{"compound": "reaction chd* → cyclo[CH2CHCHCHCHCH]* + H* on Ru(0001) precovered with 11.8 H per nm²", "system": "1.02 nm² cell, chd: 1,3-cyclohexadiene", "method": "optB88-vdW//rev-vdW-DF2", "remark": "the same calculation in rev-vdW-DF2 missed its lab check on clean surfaces' barriers; any barrier to entering the layer is left out", "E_TS relative to the gas-phase reactant [eV]": -1.24}
{"compound": "*H2O2 → *OOH + *H on Mo(110) predosed with chlorine to 8.9 atoms nm⁻²", "system": "1.12 nm² cell", "method": "r2SCAN+rVV10//rev-vdW-DF2", "remark": "the same calculation in rev-vdW-DF2 missed its lab check on clean surfaces' barriers; only an estimate, as no saddle converged; a reactant or product has no intact minimum", "E_TS relative to the gas-phase reactant [eV]": 0.66}
{"compound": "Ir(CH2CHCH2)(CO)3* dissociation into Ir(CO)3* and CH2CHCH2* on O-precovered Ir(111) (7.4 O/nm²)", "system": "1.61 nm² cell", "method": "rev-vdW-DF2", "remark": "this method missed its lab check on clean surfaces' barriers; the barrier may be far too high, as the path may not begin at the reactant's lowest pose; a lower path, on which other bonds change too, may exist", "E_TS relative to the gas-phase reactant [eV]": -0.97, "ΔE_a,app (covered − clean), with gas-phase reference states [eV]": 2.37}
{"compound": "the reaction Rh(MeCp)(chd)* → Rh(cyclo[CH2CHCHCHCHCH])(MeCp)* + H* on Rh(111) precovered with 10.2 H per nm²", "system": "1.57 nm² cell, chd: 1,3-cyclohexadiene", "method": "rev-vdW-DF2", "remark": "this method missed its lab check on clean surfaces' barriers; any barrier to entering the layer is left out", "E_TS relative to the gas-phase reactant [eV]": -0.47}